Computed values

rev-vdW-DF2 run on α-cristobalite SiO2(101) with 4.9 single silanols per nm², band of the Al-C stretch of CH3 bonded to Al (mixed with the antisymmetric Al-O stretch of O bonded to two Al and C; one mode per cell) at the reacting site after the step O-SiMe3* + [AlMe2(OiPr)]2 → O-Al2Me3(OiPr)2* + SiMe4 (earlier: SiMe3(NMe2) binds at O-H and loses NMe2 as HNMe2), 1.6 nm² cell (remark: such values missed their lab check in r2SCAN+rVV10; the product may have lower forms; less sure, as it couples to atoms that were held) finished: harmonic frequency = 688 cm⁻¹